| formula | symmetry | system | method | remark | result |
|---|---|---|---|---|---|
| MgCu2SiS4 | Pmn21 | Ni substituting for Mg, 1 in 4 | vdW-DF2 | - | total spin moment per cell 2 Bohr magnetons; largest atomic spin magnetic moment 1.112 Bohr magnetons |
| Li2CaMgBr6 | R3 | - | OFR2 | doubtful: it includes the strain energy of another functional's geometry | formation energy per atom -1.9 eV/atom |
| Zr7CN6 | C2/m | neutral nitrogen vacancy (site 2 of 3), 42-site supercell | HSE06 | - | density of states within about 0.4 eV of the Fermi energy 0.272 states/eV per atom |
| Pt2Si3 | P63/mmc | lead substituting for platinum, doped with 25% lead | revTPSS | - | density of states within about 0.4 eV of the Fermi energy 0.298 states/eV per atom |
| Ti3Mo2Si3 | Amm2 | tin substituting for silicon (site 4 of 4), doped with 16.7% tin | HISS | - | density of states within about 0.4 eV of the Fermi energy 0.405 states/eV per atom |
| Cu2MoCl6 | R3 | 2D sheet, thickness 1 layer | HSE06+D3(BJ) | doubtful | E_vac − E_CBM 6.0 eV |
| In2Ga2S3Te | Pm | neutral native indium interstitial, relative to the pure elements, supercell of 32 atoms | PET-OMAD-S (machine-learned potential) | - | defect formation enthalpy ΔH_f 1.4 eV |
| β-tungsten diphosphide | - | - | HSE06 | - | density of states within about 0.4 eV of the Fermi energy 0.132 states/eV per atom |